Computed values

crystal & space group & theory & result \\
\hline
LaHS & #194 & r²SCAN & modulus of the hydrogen nuclear quadrupole coupling e²Qq/h 0.028 MHz; highest H NQR frequency 0.021 MHz; main component V_zz of the EFG tensor at S 0.66 ×10²¹ V/m²; EFG asymmetry parameter η at the S site 0.00; modulus of the sulfur nuclear quadrupole coupling e²Qq/h 1.12 MHz; highest S NQR frequency 0.558 MHz \\
KCdZn2B2O6F & #163 & r²SCAN & m_e* 0.47 m₀ \\
C4H16Cl2CuN4O8 & #2 & r²SCAN+rVV10 & elastic tensor component C45 1.7 GPa; elastic tensor component C46 -1.0 GPa; elastic tensor component C56 4.6 GPa \\
RaHBr & #129 & r²SCAN+rVV10 & cell volume per atom 27 A^3/atom \\
IrSeBr & P3m1 & HSE & theoretical band gap 2.2 eV \\
Au2NiGeO4 & #10 & r²SCAN+U & B_0 174 GPa \\
PuPa2Sr3As6 & #12 & r²SCAN+rVV10 & formation enthalpy -1.4 eV per atom \\
Nb2K4OS10 & #29 & r²SCAN & E_g (r2SCAN, no SOC) 1.78 eV \\
MnNi5Te & P4/mmm & r²SCAN & total DOS at the Fermi energy calculated with SOC 0.51 per eV per atom \\
Np2PdNaS4 & #63 & r²SCAN & orbital-resolved DOS at E_F for Pd 4d (eV⁻¹ per Pd atom) 0.45; orbital-resolved DOS at E_F for Np 6d (eV⁻¹ per Np atom) 0.080; orbital-resolved DOS at E_F for Np 5f (eV⁻¹ per Np atom) 0.64; orbital-resolved DOS at E_F for S 3p (eV⁻¹ per S atom) 0.14 \\
ZnPdEr & #189 & r²SCAN & spectral width of the hyperbolic regime 0.00 eV; average imaginary part of the interband relative permittivity (800–2500 nm) 49 \\
BeTl2GeTe4 & #121 & r²SCAN+rVV10 shifted to the HSE06 gap & theoretical energy difference ΔE (absorption onset minus band gap) 0.44 eV; threshold energy for direct absorption of 10 per micrometer 1.76 eV; linear absorption coefficient (direct transitions, 589 nm) 21 per μm; maximum theoretical PV efficiency for a 0.5-micrometer-thick absorber (direct absorption only) 18.1 % \\
ordered BaGa0.5Al3.5 & #115 & r²SCAN & (ρλ)_max (worst transport axis) 80.5 ×10⁻¹⁶ Ω m² \\
C2H5IN6PbS & #14 & r²SCAN+rVV10 shifted to the HSE06 gap & refractive index at 23° from [001] at a wavelength of 589 nm 2.05; refractive index for 589 nm light polarised parallel to the b-axis 2.12; refractive index at 589 nm in a direction 40° from the a axis 2.16 \\
NaBiMoO4(SO4) & I-4 & r²SCAN shifted to the HSE06 gap & refractive index extrapolated to infinite wavelength 2.05; high-frequency dielectric constant ε_∞ 4.18; n(589 nm) 2.10; birefringence in the long-wavelength limit 0.010; optical birefringence at 589 nm 0.010; Abbe number V_d 26 \\
BaTcO4Cl & C2/m & r²SCAN & modulus of the technetium nuclear quadrupole coupling e²Qq/h 8.69 MHz; highest Tc NQR frequency 1.43 MHz; main component V_zz of the EFG tensor at Cl 1.28 ×10²¹ V/m²; EFG asymmetry parameter η at the Cl site 0.90; modulus of the chlorine nuclear quadrupole coupling e²Qq/h 2.52 MHz; highest Cl NQR frequency 1.42 MHz \\